DFT results

| Formula | Space group | Method | Calculated band gap [eV] |
|---|---|---|---|
| YZnNiGe2 | I-4m2 | hybrid DFT (HSE06) | 0.00 |